First-principles data

When Ni<sub>2</sub>Pd (P-3m1) is calculated with MEAM (force field) (remark: without LO-TO splitting), the highest-frequency Γ mode without LO–TO splitting is 296 1/cm.